Y<sub>3</sub>Te<sub>2</sub>S<sub>2</sub>(0 0 1) slab (space group C2/m, no. 12), thickness t = 14.4 Å / r2SCAN / density of states within about 0.2 eV of the Fermi energy: 0.264 states/eV per atom
ordered IrIn<sub>0.2</sub>Al<sub>0.8</sub>(1 1 0) slab (space group P4/mmm, no. 123), thickness t = 8.4 Å / PBEsol / density of states within about 0.2 eV of the Fermi energy: 0.457 states/eV per atom
ZrPtSi(10-10) slab (space group P6<sub>3</sub>mc, no. 186), thickness t = 10.9 Å / r2SCAN (remark: doubtful: the cells may differ in a second way, such as a distortion that only some of them made, so their differences needn't come from the stated change) / density of states within about 0.2 eV of the Fermi energy: 0.684 states/eV per atom
Ru<sub>2</sub>RhPt(1 1 0) slab (space group P4mm, no. 99), thickness t = 5.7 Å / WC / density of states within about 0.2 eV of the Fermi energy: 1.418 states/eV per atom
YNi<sub>2</sub>CuGa<sub>4</sub>(11-20) slab (space group R-3m, no. 166), thickness t = 8.1 Å / r2SCAN (remark: doubtful) / density of states within about 0.2 eV of the Fermi energy: 0.422 states/eV per atom
PtAl<sub>4</sub>Ge(1 0 1) slab (space group P4/mmm, no. 123), thickness t = 10.3 Å / LDA / density of states within about 0.2 eV of the Fermi energy: 0.210 states/eV per atom
HfTiCu, (110) slab, thickness of about 11 Å, with substitution of the outermost Cu by Pd / r2SCAN / density of states within about 0.2 eV of the Fermi energy: 0.660 states/eV per atom / spin polarisation near the Fermi level: 18.63 % / largest local spin magnetic moment μ<sub>spin</sub>: 1.042 Bohr magnetons
FeCo<sub>5</sub>Ni<sub>2</sub>(1 0 0) slab (space group I4/mmm, no. 139), thickness t = 5.2 Å / WC / density of states within about 0.2 eV of the Fermi energy: 1.522 states/eV per atom / spin polarisation near the Fermi level: -76.83 % / largest local spin magnetic moment μ<sub>spin</sub>: 2.976 Bohr magnetons
La<sub>2</sub>SbTe<sub>3</sub>(1 0 0) slab (space group P4/nmm, no. 129), thickness t = 11.1 Å / HSE06 / density of states within about 0.2 eV of the Fermi energy: 0.353 states/eV per atom
V<sub>5</sub>Mo<sub>4</sub>Rh (space group P4/mmm, no. 123) / r2SCAN / density of states within about 0.2 eV of the Fermi energy: 0.733 states/eV per atom
SrYGa<sub>4</sub>(1 0 0) slab (space group I-4m2, no. 119), thickness t = 8.4 Å / PBEsol / density of states within about 0.2 eV of the Fermi energy: 0.585 states/eV per atom
TiMnRhCo(1 1 0) slab (space group F-43m, no. 216), thickness t = 8.4 Å / PBEsol / density of states within about 0.2 eV of the Fermi energy: 0.710 states/eV per atom / spin polarisation near the Fermi level: -3.34 % / largest local spin magnetic moment μ<sub>spin</sub>: 3.517 Bohr magnetons
MnPd4 (space group I4/m), (001) surface, 7.8 Å film / PBEsol (remark: not the ground state) / density of states within about 0.2 eV of the Fermi energy: 1.070 states/eV per atom / spin polarisation near the Fermi level: 20.67 % / largest local spin magnetic moment μ<sub>spin</sub>: 4.152 Bohr magnetons
fcc RuH(1 1 0) slab, thickness t = 7.0 Å / PBEsol / density of states within about 0.2 eV of the Fermi energy: 0.850 states/eV per atom
Hf5RuRh4 (space group P4/mmm) / LDA / density of states within about 0.2 eV of the Fermi energy: 0.743 states/eV per atom
WAs(1 1 0) slab (space group I4<sub>1</sub>md, no. 109), thickness t = 5.9 Å / r2SCAN / density of states within about 0.2 eV of the Fermi energy: 0.531 states/eV per atom
RuAl<sub>6</sub>Si<sub>2</sub>(10-10) slab (space group P-62m, no. 189), thickness t = 5.8 Å / HISS / density of states within about 0.2 eV of the Fermi energy: 0.244 states/eV per atom
Pt<sub>5</sub>Al(1 1 0) slab (space group P4/mmm, no. 123), thickness t = 5.9 Å / r2SCAN / density of states within about 0.2 eV of the Fermi energy: 1.042 states/eV per atom
Pt<sub>2</sub>Ni<sub>5</sub>(0 0 1) slab (space group C2/m, no. 12), thickness t = 5.7 Å / r2SCAN / density of states within about 0.2 eV of the Fermi energy: 0.959 states/eV per atom / spin polarisation near the Fermi level: -67.69 % / largest local spin magnetic moment μ<sub>spin</sub>: 1.109 Bohr magnetons
SnSi<sub>8</sub>C(11-20) slab (space group R3m, no. 160), thickness t = 7.5 Å / r2SCAN / density of states within about 0.2 eV of the Fermi energy: 0.228 states/eV per atom
Ta<sub>2</sub>RuPt(0 0 1) slab (space group C2/m, no. 12), thickness t = 14.5 Å / AM05 / density of states within about 0.2 eV of the Fermi energy: 0.827 states/eV per atom
PtPdTe3Se (space group P3m1) / LDA / density of states within about 0.2 eV of the Fermi energy: 0.493 states/eV per atom
SrAgIn (space group P-62m, no. 189) / HSE06 / density of states within about 0.2 eV of the Fermi energy: 0.515 states/eV per atom
SrAu4CuGa2 (space group R-3m), (10-10) surface, 6.3 Å film / BEEF-vdW / density of states within about 0.2 eV of the Fermi energy: 0.450 states/eV per atom